LDA predicts that fcc NpH$_2$ (remark: not the ground state) has a density of states within about 0.4 eV of the Fermi level of 1.681 states/eV per atom, a spin polarisation near the Fermi level of 78.81 % and a largest spin moment on one atom of 2.826 μB.
r2SCAN gives a neutral barium vacancy in BaFeNiP$_2$ (C2) (30-atom cell) a density of states within about 0.4 eV of the Fermi level of 0.489 states/eV per atom, a net spin moment of the cell of 0.000 μB and a largest spin moment on one atom of 2.391 μB.
rev-vdW-DF2 predicts that TaNbCN (P3m1) has a density of states within about 0.4 eV of the Fermi level of 0.377 states/eV per atom.
WC gives Ta$_4$Nb$_3$C$_7$ (R-3m) a density of states within about 0.4 eV of the Fermi level of 0.342 states/eV per atom.
OFR2 predicts that Ca$_2$TiRh$_4$As$_3$ (P-4m2) has a density of states within about 0.4 eV of the Fermi level of 0.604 states/eV per atom.
PBEsol predicts that Sn substituting for Ge in Sc4Ge3 (I-43d) (8.33% Sn) has a density of states within about 0.4 eV of the Fermi level of 0.530 states/eV per atom.
rVV10 gives TaW3Se6Te2 (Pmm2) a density of states within about 0.4 eV of the Fermi level of 0.282 states/eV per atom.
PBEsol gives CaRhSi (P4/nmm) a density of states within about 0.4 eV of the Fermi level of 0.507 states/eV per atom.